DFT results

compound & space group & system & functional & result \\
\hline
NaMnBi & #129 & As atom occupying a Bi lattice site, 1 out of 8 & PBEsol+DMFT & largest long-lived d-shell local moment in the paramagnetic state 4.635 μB; largest instantaneous d-electron local moment 4.676 μB \\
Mg6CrS8 & Fm-3m & neutral S vacancy (6-fold site), 30-atom cell & PBEsol+DMFT & largest long-lived d-shell local moment in the paramagnetic state 3.197 μB; largest instantaneous d-electron local moment 3.400 μB \\
Ca2Ir4NiP3 & #115 & Mn atom occupying an Ir lattice site (site 3 of 3), 1 out of 12 & PBEsol+DMFT & largest long-lived d-shell local moment in the paramagnetic state 2.759 μB; largest instantaneous d-electron local moment 3.087 μB \\
Fe3Ir & #225 & - & PBEsol+DMFT & largest long-lived d-shell local moment in the paramagnetic state 2.431 μB; largest instantaneous d-electron local moment 2.704 μB \\
Cr2AgS4 & I41/amd & neutral Ag interstitial, 28-atom cell & PBEsol+DMFT & largest long-lived d-shell local moment in the paramagnetic state 3.058 μB; largest instantaneous d-electron local moment 3.297 μB \\
2H-BaNiO3 & #194 & Mo atom occupying a Ni lattice site, Mo doping level: 25% & PBEsol+DMFT & largest long-lived d-shell local moment in the paramagnetic state 1.790 μB; largest instantaneous d-electron local moment 1.866 μB \\
MgTi4InN2 & #187 & (11-20)-oriented surface, 4.6 Å thick film & PBEsol+DMFT & largest long-lived d-shell local moment in the paramagnetic state 0.194 μB; largest instantaneous d-electron local moment 1.586 μB; mass enhancement m*/m 1.225 \\
SrRhGa & #129 & (100)-oriented surface, 4.4 Å thick film & PBEsol+DMFT & largest long-lived d-shell local moment in the paramagnetic state 0.056 μB; largest instantaneous d-electron local moment 1.065 μB; mass enhancement m*/m 1.048 \\
α-Ti2O3 & - & - & PBEsol+DMFT & largest long-lived d-shell local moment in the paramagnetic state 0.159 μB; largest instantaneous d-electron local moment 1.329 μB; mass enhancement m*/m 1.359 \\
Cr2AgSe4 & #141 & Pd atom occupying an Ag lattice site, 1 out of 4 & PBEsol+DMFT & largest long-lived d-shell local moment in the paramagnetic state 3.117 μB; largest instantaneous d-electron local moment 3.360 μB \\
Nb4CoIr3 & #6 & - & PBEsol+DMFT & largest long-lived d-shell local moment in the paramagnetic state 0.205 μB; largest instantaneous d-electron local moment 1.724 μB; mass enhancement m*/m 1.159 \\
HfNbAg & #129 & (001)-oriented surface, 9.6 Å thick film & PBEsol+DMFT & largest long-lived d-shell local moment in the paramagnetic state 0.654 μB; largest instantaneous d-electron local moment 1.958 μB; mass enhancement m*/m 1.352 \\